Simulation summary

formula & space group & case & method & remark & result \\
\hline
TiAlN$_2$ & I4$_1$/amd & Ar bound to the N vacancy, Ar next to 3 Al and 3 Ti and 10 N, including the vacancy's formation, Ar taken from Ar gas, removed N referred to the pure element & RPBE on rescaled r²SCAN geometries & not checked against measurements & solution energy without ZPE correction 11.45 eV; impurity solution energy after r2SCAN zero-point correction 11.50 eV \\
Ta$_4$N$_3$ & I4/mmm & Ta-site Os, vacancy-ordered rock-salt structure, the lowest of the inequivalent sites & optB86b-vdW on r²SCAN geometries & not checked against measurements & Os impurity formation energy, referenced to bulk Os and bulk Ta 3.05 eV \\
Ti$_2$AlC & P6$_3$/mmc & Ti-site Ga & optB86b-vdW on r²SCAN geometries & not checked against measurements & Ga impurity formation energy, referenced to bulk Ga and bulk Ti 2.95 eV \\
Sn interstitial in a-HfO$_2$ & - & charge +3, Fermi level at mid-gap, mean over cells' lowest sites & HSE06 on r²SCAN geometries & not checked against measurements; a learned potential made the glass; the glass settled further in some cells & solution energy referenced to the isolated Sn atom -1.21 eV \\
vitreous Ga$_2$O$_3$ & - & one N2 molecule, at one cell's lowest site, centred 2.56 Å from the nearest atom of the undisturbed glass, closest contact N to O 2.57 Å & r²SCAN on r²SCAN+rVV10 geometries & not checked against measurements; a learned potential made the glass & E$_{sol}$ (vs. free gas, < 0 if bound) 0.53 eV \\
NbSi$_2$ & P6$_2$22 & Rh in an interstitial position & optB86b-vdW on r²SCAN geometries & not checked against measurements & heat of solution of Rh from bulk rhodium 1.89 eV \\
Mo2C & Pbcn & In on C's site, rich limits set by the pure elements or spontaneous vacancies, ignoring other compounds & RPBE on r²SCAN geometries & not checked against measurements & In impurity formation energy in the Mo-rich limit, referenced to bulk In 7.27 eV; In impurity formation energy in the C-rich limit, referenced to bulk In 7.82 eV \\
Ru interstitial in a-TeO$_2$ & - & charge +1, Fermi level at mid-gap, mean over cells' lowest sites & r²SCAN+rVV10 on r²SCAN geometries & not checked against measurements; a learned potential made the glass & insertion energy relative to bulk Ru 0.86 eV; solution energy referenced to the isolated Ru atom -5.81 eV \\
VSi$_2$ & P6$_2$22 & C in an interstitial position, most stable site, C next to 4 Si and 4 V, C taken from diamond & r2SCAN & not checked against measurements & solution energy without ZPE correction 2.74 eV \\
AuAl$_2$ & Fm$\bar{3}$m & Au-site W, rich limits set by the pure elements or spontaneous vacancies, ignoring other compounds & RPBE on r²SCAN geometries & not checked against measurements & W impurity formation energy in the Au-rich limit, referenced to bulk W 3.21 eV; W impurity formation energy in the Al-rich limit, referenced to bulk W 1.96 eV \\
Ni$_3$Si & Pm$\bar{3}$m & Ni-site Cr & r2SCAN & not checked against measurements & Cr impurity formation energy, referenced to bulk Cr and bulk Ni 0.72 eV \\
Ni$_2$Si & Pnma & Ni-site Os, the lowest of the inequivalent sites & PBEsol on r²SCAN geometries & not checked against measurements & Os impurity formation energy, referenced to bulk Os and bulk Ni 0.86 eV \\